Simulation summary

- orthorhombic Ir2Ni in Immm: SG4 volume 12.9 Å^3/atom